Computed values

With GGA-PBE, we obtain for monoclinic HfGeSi4N8 (space group Pm) (remark: doubtful: the cell and its end members may not have kept one structure) an E_mix (ref. GeSi2N4 and HfSi2N4, both Pm) of 20.62 meV/atom.